Calculated properties

We ran LDA+SOC on NbMoCo₄ [P3̄m1] (remark: doubtful) and found that its net magnetic moment is 0.00 μB per atom.
When Li₄SrBi₂ [R3̄m] is calculated with rev-vdW-DF2 (remark: doubtful: it includes the strain energy of another functional's geometry), the formation energy is -0.68 eV per atom.
When the (101̄0) face of W₂Co₃Ni₃ [R32] (7.7 Å film) is calculated with r2SCAN meta-GGA (remark: doubtful), the density of states within about 0.2 eV of the Fermi level is 0.776 states/eV per atom, the spin polarisation near the Fermi level is -19.76 % and the largest spin moment on one atom is 1.757 μB.
When B substituting for C in HfZrCN [I4̄m2] (1 in 8) is calculated with r2SCAN meta-GGA, the lattice constant a is 4.629 Å, the lattice constant c is 9.242 Å, the mean distance from the doped site to its 6 nearest neighbours is 2.327 Å and the change in volume per atom is 0.673 %.
When MoVS₃Te [P3m1] is calculated with DFT-LDA, the density of states within about 0.4 eV of the Fermi level is 0.363 states/eV per atom, the spin polarisation near the Fermi level is -27.77 % and the largest spin moment on one atom is 0.937 μB.
When Al₂S₂Se [C2/m] is calculated with HSE06+D3, the mean spacing of the layers is 5.004 Å.
When W substituting for Ta (3-fold site) in Ta₄AlC₃ MAX phase (12.5% W) is calculated with rSCAN, the density of states within about 0.4 eV of the Fermi level is 0.332 states/eV per atom.
We ran DFT (PBEsol) on the (110) face of Pb₂SSe [I4₁/amd] (8.5 Å film) and found that its electron affinity is 3.54 eV.
When a two-dimensional (2D) nanosheet of Ge₂Sb₂Se₅ [P3̄m1] (1 layer) is calculated with HSE06@PBE, the calculated band gap is 0.88 eV.
When a two-dimensional (2D) nanosheet of CaOBr [C2/m] (1 layer) is calculated with DFT-LDA (remark: doubtful: it includes the strain energy of another functional's geometry), the formation energy is -2.30 eV per atom.
When MgCd₂HgSeTe₃ [P1] is calculated with HSE06 hybrid DFT (remark: doubtful: it includes the strain energy of another functional's geometry), the energy of mixing from MgCd3SeTe3 and MgHg3SeTe3 in the Cm structure is -1.733 meV/atom.
When a thin (101)-oriented layer of PdAuAl₄ (about 14 Å thick ({111} on the underlying cubic axes)) is calculated with r2SCAN meta-GGA (remark: doubtful), the density of states within about 0.2 eV of the Fermi level is 0.413 states/eV per atom.
We ran PET-OMat-S (machine-learned potential) on Cs₅CuBi₂ [R3̄m] and found that its formation energy is -0.28 eV per atom.
When the (110) surface of In3P2Sb [Cmc21] (8.4 Å film) is calculated with HISS+SOC, the ionization potential is 5.66 eV.
When a two-dimensional (2D) nanosheet of GaAl₃N₃Sb is calculated with TM (remark: doubtful), the work function is 4.55 eV.
When Sr2Sb2O2Te3 [C2/m] is calculated with r2SCAN meta-GGA, the mean electron effective mass is 0.31 electron masses.
We ran r2SCAN meta-GGA on the (100) face of Cs₃PtO₄ [I4/mmm] (10.1 Å film) and found that its work function is 4.30 eV.
When Cu substituting for Ni (next to 9 Ni and 3 Pd) in Co₄Pd₃Ni₃ [P3m1] (16.7% Cu) is calculated with DFT (PBEsol), the density of states within about 0.4 eV of the Fermi level is 1.089 states/eV per atom, the spin polarisation near the Fermi level is -61.91 %, the net spin moment of the cell is 18.91 μB and the largest spin moment on one atom is 1.884 μB.
When the (100) face of Rb₂AgVSe₄ [Fddd] (4.4 Å film) is calculated with HSE06 hybrid DFT, the electron affinity is 3.63 eV.
When Ti₂SbS [R3m] is calculated with v2-sregTM, the density of states within about 0.4 eV of the Fermi level is 0.709 states/eV per atom.
We ran GAM on Au₃InBiSb [Amm2] (remark: doubtful: it includes the strain energy of another functional's geometry) and found that its formation energy is 0.09 eV per atom.
We ran r2SCAN meta-GGA on a neutral Al vacancy (site 1 of 3) in InAl₅As₆ [R3] (24-atom cell) and found that its calculated widest gap near the Fermi level is 1.431 eV and its calculated gap between filled and empty levels is 0.000 eV.
When MoCuAl₂ [Cmmm] is calculated with r2SCAN meta-GGA, the lattice constant a is 5.684 Å, the lattice constant b is 7.207 Å and the lattice constant c is 2.790 Å.
When SrLa₃Ag₂Zn₂ [Cm] is calculated with HSE06 hybrid DFT, the density of states within about 0.4 eV of the Fermi level is 0.680 states/eV per atom.